Calculated properties

r²SCAN gives an Al substitutional on Ga (AlGa) in Li₂AuGa in #216 (1 in 8) a lattice parameter a of 6.163 Å, a mean dopant–neighbour distance over the 8 closest atoms of 2.670 Å and a volume change per atom of 0.006 %.